Q: What does SevenNet-l3i5 (machine-learned potential) give for the (11-20) surface of lanthanum yttriate (LaYO3) (P3m1) (3.8 Å slab)?
A: The surface energy per unit area is 0.8 J m⁻².

Task: estimate the DFT (PBEsol) result for the (110) surface of CoPd2Ni (Pmm2) (10.6 Å slab).
Answer: total magnetic moment per atom 0.8 μB/atom